Calculated properties

formula	system	functional	remark	result
Sn(NEtMe)4 adsorbed on hydroxylated α-Al2O3(0001), with 15.3 bridging OH per nm²	coverage 0.73 per nm², intact	r2SCAN+rVV10	-	shortest hydrogen bond (O-H···N, from the surface's H to the acceptor) 2.31 Å; largest change in Sn-N bond length on adsorption 0.028 Å; largest change in C-N bond length on adsorption 0.016 Å
2,2,6,6-tetramethyl-3,5-heptanedione (enol) adsorbed on α-cristobalite SiO2(101) with 4.9 single silanols per nm²	coverage 0.61 per nm², intact	r2SCAN+rVV10	-	shortest hydrogen bond (O-H···O, from the surface's H to the acceptor) 1.68 Å; largest change in C-O bond length on adsorption 0.013 Å
HexSH adsorbed on amorphous Si2N2O with 1.7 NH2, 3.4 OH and 3.4 NH per nm²	coverage 0.85 per nm², intact	r2SCAN+rVV10	one small patch, and a learned potential made the glass; the surface is metastable, as it has a lower form	shortest hydrogen bond (S-H···O, from the adsorbate's H to the acceptor) 1.92 Å; largest change in S-C bond length on adsorption 0.015 Å; largest change in S-H bond length on adsorption 0.010 Å
SiH2(NEt2)2 adsorbed on β-Si3N4(0001) with 6.0 OH and 6.0 NH per nm²	coverage 0.67 per nm², intact	r2SCAN+rVV10	the surface is metastable, as it has a lower form	shortest hydrogen bond (O-H···N, from the surface's H to the acceptor) 1.63 Å; largest change in Si-N bond length on adsorption 0.051 Å; largest change in C-N bond length on adsorption 0.025 Å